Calculations on Sr<sub>4</sub>CuSbTe<sub>3</sub> (space group P6<sub>3</sub>/mmc) with r²SCAN+rVV10 yield a heat of formation of -1.62 eV atom⁻¹.

With GGA-PBEsol, we obtain for WO<sub>3</sub> (space group P6/m) a heat of formation of -2.20 eV atom⁻¹. Experimentally, WO3 (monoclinic, P21/c) has a formation enthalpy of -842.7 kJ/mol (298 K).

With r²SCAN+rVV10, we obtain for SbO(PO<sub>4</sub>) (space group P4/n) a heat of formation of -1.96 eV atom⁻¹.

With r2SCAN meta-GGA, we obtain for Mg<sub>7</sub>VO<sub>8</sub> (space group Fm-3m) a heat of formation of -2.87 eV atom⁻¹.

Calculations on Sr16CuHf15O45F3 (space group P1) with r2SCAN meta-GGA yield a heat of formation of -3.59 eV atom⁻¹.

Calculations on RuPt2 (space group P-3m1) with GGA-PBEsol yield a heat of formation of 0.02 eV atom⁻¹.

With r²SCAN+rVV10, we obtain for TaS (space group R-3m) a heat of formation of -0.94 eV atom⁻¹.

With r2SCAN meta-GGA, we obtain for Hf<sub>4</sub>Pt<sub>4</sub>InSb<sub>3</sub> (space group P-43m) a heat of formation of -0.89 eV atom⁻¹.

With r2SCAN meta-GGA, we obtain for MgGa<sub>26</sub>N<sub>27</sub> (space group F-43m) a heat of formation of -0.62 eV atom⁻¹.

With r2SCAN meta-GGA, we obtain for Y3NiTe2 (space group C2/m) a heat of formation of -1.12 eV atom⁻¹.

Calculations on In (space group P-3m1) (no spin) with r²SCAN+rVV10 yield a heat of formation of 0.03 eV atom⁻¹.

With r2SCAN meta-GGA, we obtain for NiZnAs (space group P-42m) a heat of formation of -0.20 eV atom⁻¹.

Calculations on Mg<sub>8</sub>Rh<sub>5</sub> (space group Fd-3m) with r2SCAN meta-GGA yield a heat of formation of -0.34 eV atom⁻¹.

With r2SCAN meta-GGA, we obtain for Pt<sub>2</sub>PbTe (space group Pmmn) a heat of formation of -0.26 eV atom⁻¹.

With r2SCAN meta-GGA, we obtain for Rh<sub>2</sub>GeAs (space group Pmn2<sub>1</sub>) a heat of formation of -0.60 eV atom⁻¹.

With r2SCAN meta-GGA, we obtain for La<sub>8</sub>Ge<sub>5</sub>Se (space group I-4) a heat of formation of -1.12 eV atom⁻¹.

Calculations on CaTi<sub>4</sub>Sn<sub>3</sub>O<sub>12</sub> (space group Pmmn) with r2SCAN meta-GGA yield a heat of formation of -2.69 eV atom⁻¹.

Calculations on Sc8HTe12 (space group Amm2) (no spin) with r²SCAN+rVV10 yield a heat of formation of -1.29 eV atom⁻¹.

Calculations on Y<sub>2</sub>Ni<sub>2</sub>O<sub>7</sub> (space group Fd-3m) with HSEsol yield a heat of formation of -2.18 eV atom⁻¹.

With r2SCAN meta-GGA, we obtain for KYMnO<sub>4</sub> (space group Pbcm) a heat of formation of -2.66 eV atom⁻¹.

With r2SCAN meta-GGA, we obtain for NaZn<sub>6</sub>Mo<sub>16</sub>TcO<sub>56</sub> (space group P1) a heat of formation of -1.96 eV atom⁻¹.

Calculations on CsSe<sub>4</sub>S<sub>5</sub> (space group P-1) with r²SCAN+rVV10 yield a heat of formation of -0.23 eV atom⁻¹.

With vdW-DF-cx, we obtain for TaSeBr (space group C2/m) a heat of formation of -0.83 eV atom⁻¹.

Calculations on Cs<sub>2</sub>KYH<sub>6</sub> (space group P2<sub>1</sub>) with r2SCAN meta-GGA yield a heat of formation of -0.41 eV atom⁻¹.